DFT results

Crystal  System  Theory  Remark  Intensity-weighted ⟨ν̃_harm⟩ [cm^-1]
α-cristobalite SiO2(101) with 4.9 single silanols per nm²  band of the bend of CH bonded to two C and Ru (mixed with the skeletal bend at CH bonded to two C and Ru; the 6th highest in wavenumber of 6 such; 5 modes per cell) at the reacting site after the step O-H* + RuCpEt(CO)2 → O-Ru(C5H5)(CO)2* + C2H6, 1.6 nm² cell  PBEsol  such values missed their lab check in r2SCAN+rVV10; the product may have lower forms  817
otherwise H-covered Si(001)-2×1  band of the antisymmetric C-H stretch of CH3 bonded to Si (2 modes per cell) at the reacting site after the step SiH3CH3(g) → SiH3* + CH3* (at the two atoms of one dimer (bare Si and bare Si)), 2.4 nm² cell  PBEsol  the product may have lower forms  3045